{"compound": "Ba4Cd2Bi3As", "space_group": "Cm", "method": "r²SCAN", "mean distance from Bi to its 2 nearest neighbours [Å]": 3.080, "mean distance from As to its 2 nearest neighbours [Å]": 2.855}
{"compound": "TaSi₅C₆", "space_group": "P3m1", "method": "GFN1-xTB (tight binding)", "volume [Å³ per atom]": 11.7}
{"compound": "LaYO2", "space_group": "R-3m", "system": "at 3 GPa", "method": "HSE06", "volume [Å³ per atom]": 20.2}
{"compound": "FeReB₂", "space_group": "Amm2", "method": "r²SCAN", "volume [Å³ per atom]": 9.1}